monoclinic HfO<sub>2</sub>, (Lu<sub>Hf</sub> + Lu<sub>Hf</sub>) complex
functional: PBE0
pairing energy for Lu<sub>Hf</sub>′ + Lu<sub>Hf</sub>′ -> (Lu<sub>Hf</sub>-Lu<sub>Hf</sub>)′′ (positive means attraction): -0.20 eV